Computed values

When Cl1 O4 P2 Yb1 (space group Imma, #74) is calculated with the free ion's multiplets, the effective magnetic moment of the free f ion at room temperature is 4.5 μ_B. We ran the free ion's multiplets on Eu1 K1 O2 (space group I-42d, #122) and found that its effective magnetic moment of the free f ion at room temperature is 3.1 μ_B. We ran the free ion's multiplets on EuTiO3(OH) (space group C2/m) and found that its effective magnetic moment of the free f ion at room temperature is 3.1 μ_B. When GdPt4Hg (space group F-43m) is calculated with the free ion's multiplets, the effective magnetic moment of the free f ion at room temperature is 7.9 μ_B.